Simulation summary

Calculations on wurtzite boron nitride (+1% biaxial strain in the (10-10) plane) with GW (G0W0@PBE) yield a calculated bandgap of 6.74 eV. Measurements on unstrained BN (phase not stated) find a band gap of 6.4 eV (300 K, indirect).

Calculations on AuInSi in #107 with r2SCAN yield a calculated bandgap of 0.00 eV.

With PBEsol, we obtain for Sn2WMoSe8 in Imm2 (+2.4% uniaxial strain along [001]) a calculated bandgap of 0.00 eV.

Calculations on a freestanding sheet of MgPbO₂ (+1.5% biaxial strain in its plane) with PBE+D3 yield a calculated bandgap of 2.69 eV.